Computed values

Q: What does r2SCAN give for PtAsO4 [I41md]?
A: The electric field gradient V_zz at As is 6.95 ×10²¹ V/m², the asymmetry parameter of the electric field gradient at As is 0.72, the magnitude of the As quadrupole coupling constant is 52.3 MHz and the highest nuclear quadrupole resonance frequency of arsenic is 28.3 MHz.